KOsOCl4 (space group C2/m), 2D sheet, 2-layer | r²SCAN (remark: doubtful) | magnetization M 0.07 μ_B/atom
Sr2FeTaO6 (space group P2_1/c), (010) surface, film thickness 5.6 Å | GGA-PBEsol (remark: not the ground state) | magnetization M 0.50 μ_B/atom
TiNb3Mo4 (space group Pmmm), vanadium substitutional on niobium (site 1 of 2), 1 in every 12 substituted | PET-OMat-S (machine-learned potential) | energy of substitution 0.19 eV
CaHf5Al2N2 (space group P-1), distant dopant pair | r²SCAN | minimum distance between the two calcium atoms 4.742 Å
ordered SrS0.8Se0.2 (space group C2/m) | MACE-MPA-0 (machine-learned potential) (remark: without LO-TO splitting) | highest phonon wavenumber at q = 0 (without LO–TO splitting) 221 1/cm
Ca3Mg7Ag4 (space group C2/m), neutral Mg vacancy (site 3 of 4), 42-atom cell | HSE | average DOS within approximately ±0.4 eV of the Fermi level 0.439 states/eV per atom
MgIr2O6 (space group P4_2/mnm), v_Ir^{×} defect, 36-atom supercell, referenced to the pure elements | optB86b-vdW (remark: doubtful: it includes the strain energy of another functional's geometry) | energy of formation 5.79 eV
Ru3Cu2Al5 (space group P2/m) | GGA-PBEsol | average volume per atom 13.1 Å³/atom
gallium orthotantalate (GaTaO4) (space group Pbcn), (010) surface, film thickness 17.4 Å | r2SCAN+D3(BJ) | ionization potential (IP) 7.31 eV
LiNbFeSn (space group F-43m), neutral Sn-on-Fe antisite, 32-atom cell | r²SCAN (remark: doubtful: the moment doesn't fit the electron count, so bands are partly filled on this k-mesh) | theoretical energy gap between occupied and unoccupied states 0.000 eV
WSiC2 (space group R3m) | GGA-PBEsol | theoretical E_g 0.00 eV
Sr8Bi4OF2 (space group I4/mmm), Se_Bi defect (14-fold site), 1 in every 8 substituted | r²SCAN | cell parameter a 4.950 Å | lattice parameter c 36.41 Å | ⟨d_NN⟩ (dopant site, 14-fold coordination) 3.622 Å | ΔV_atom/V_atom -1.111 %
SrIrZnSn (space group R3m), (11-20) surface, film thickness 6.6 Å | HSE | theoretical E_g 0.00 eV
MgZr2Rh (space group P4mm) | v2-sregTM | average DOS within approximately ±0.2 eV of the Fermi level 0.488 states/eV per atom | Fermi-surface average of v_F 3.763 10⁵ m/s
Ca2MoO5 (space group C2), (100) surface, 12.9 Å film | MGGAC | theoretical E_g 3.18 eV
CdHg2Se3 (space group Cc) | Stillinger-Weber (force field) | compression modulus 52 GPa
C49 titanium disilicide, (110) surface, film thickness 17.0 Å | rev-vdW-DF2 | average DOS within approximately ±0.2 eV of the Fermi level 0.386 states/eV per atom
Zr5Zn4Ga (space group P4/mmm), (110) surface, 6.5 Å film | GGA-PBEsol | WF 3.84 eV
Sr2Cu3O5 (space group Cmmm), Ag_Sr defect, 1 in every 8 substituted | optB88-vdW | average DOS within approximately ±0.4 eV of the Fermi level 0.324 states/eV per atom
Al3BP4 (space group Cm) | GFN1-xTB (tight binding) | compression modulus 84 GPa
Sc7CoCl12 (space group R-3), Zr_Sc defect (next to 5 Cl and 1 Co), 1 in every 14 substituted | r²SCAN | energy of substitution 0.78 eV
MgHfAs2 (space group R-3m) | GGA-PBEsol | average volume per atom 20.1 Å³/atom
InGaAl2N3P (space group Cm) | r²SCAN | enthalpy of mixing ΔH_mix from the Cmm2 end members Ga2Al2N3P and In2Al2N3P 15.49 meV per atom
HfNb2Mo (space group F-43m), Zr_Hf defect, 1 in every 8 substituted | GGA-PBEsol | average DOS within approximately ±0.4 eV of the Fermi level 1.361 states/eV per atom